{"formula": "AsH3/fluorinated w-ZnO(10-10) (11.9 F nm⁻²)", "case": "coverage 0.75 per nm², intact", "xc": "r²SCAN+rVV10", "remark": "the surface is metastable, as it has a lower form", "surface deformation energy [eV]": 0.32, "ΔE_def of the adsorbate [eV]": 0.07, "adsorbate-surface interaction energy E_int at the adsorbed geometry [eV]": -0.96, "ΔE_c,nl on adsorption (nonlocal dispersion term) [eV]": -0.23, "change in zero-point energy upon adsorption [eV]": 0.07, "maximum adsorbate vibrational wavenumber (harmonic approximation) [cm-1]": 2285}
{"formula": "trisilylamine adsorbed on GaN(0001), with NH2 on three in four of the top Ga atoms and NH3 on the rest", "case": "coverage 0.95 per nm², intact", "xc": "r²SCAN+rVV10", "remark": "the slab has an unscreened polarization field", "surface deformation energy [eV]": 0.00, "ΔE_def of the adsorbate [eV]": 0.03, "adsorbate-surface interaction energy E_int at the adsorbed geometry [eV]": -0.54, "ΔE_c,nl on adsorption (nonlocal dispersion term) [eV]": -0.35}
{"formula": "O3 on Cl-functionalized α-cristobalite SiO2(101) (4.9 Cl per nm²)", "case": "coverage 0.61 per nm², intact", "xc": "r²SCAN+rVV10", "remark": "at best metastable, as a reacted form is lower in r2SCAN+rVV10", "surface deformation energy [eV]": 0.01, "ΔE_def of the adsorbate [eV]": 0.00, "adsorbate-surface interaction energy E_int at the adsorbed geometry [eV]": -0.30, "ΔE_c,nl on adsorption (nonlocal dispersion term) [eV]": -0.17, "change in zero-point energy upon adsorption [eV]": 0.03, "maximum adsorbate vibrational wavenumber (harmonic approximation) [cm-1]": 1232}
{"formula": "EtOH adsorbed on hydroxylated monoclinic ZrO2(-111), with 2.3 terminal OH, 2.3 bridging OH and 2.3 H2O per nm²", "case": "coverage 0.75 per nm², intact", "xc": "r²SCAN+rVV10", "surface deformation energy [eV]": 0.16, "ΔE_def of the adsorbate [eV]": 0.05, "adsorbate-surface interaction energy E_int at the adsorbed geometry [eV]": -1.43, "ΔE_c,nl on adsorption (nonlocal dispersion term) [eV]": -0.26}
{"formula": "HNMe2 adsorbed on fluorinated α-Al2O3(1-102), with 8.2 terminal F and 8.2 bridging F per nm²", "case": "coverage 0.82 per nm², intact", "xc": "r²SCAN+rVV10", "remark": "the surface is metastable, as it has a lower form; a bond of the surface opens", "surface deformation energy [eV]": 1.59, "ΔE_def of the adsorbate [eV]": 0.09, "adsorbate-surface interaction energy E_int at the adsorbed geometry [eV]": -3.97, "ΔE_c,nl on adsorption (nonlocal dispersion term) [eV]": -0.23}
{"formula": "NH2 on fluorinated cubic bixbyite In2O3(111) with F_br at 3.4 nm⁻²", "case": "coverage 0.56 per nm², intact", "xc": "r²SCAN+rVV10", "surface deformation energy [eV]": 0.13, "ΔE_def of the adsorbate [eV]": 0.05, "adsorbate-surface interaction energy E_int at the adsorbed geometry [eV]": -1.33, "ΔE_c,nl on adsorption (nonlocal dispersion term) [eV]": -0.13, "change in zero-point energy upon adsorption [eV]": 0.12}
{"formula": "CF3(ads) on bare monoclinic-phase HfO2(-111)", "case": "coverage 0.76 per nm², intact", "xc": "r²SCAN+rVV10", "surface deformation energy [eV]": 2.69, "ΔE_def of the adsorbate [eV]": 0.37, "adsorbate-surface interaction energy E_int at the adsorbed geometry [eV]": -4.36, "ΔE_c,nl on adsorption (nonlocal dispersion term) [eV]": -0.26, "change in zero-point energy upon adsorption [eV]": 0.08, "maximum adsorbate vibrational wavenumber (harmonic approximation) [cm-1]": 1395}